1. Hf4BN3 in Pm-3m, cubic: vdW-DF3-opt1 enthalpy of formation -1.75 eV per atom